[r2SCAN+rVV10] Ni2CdPb (Fm-3m, no. 225), (110) slab, no spin: specific surface energy = 1.00 J/m2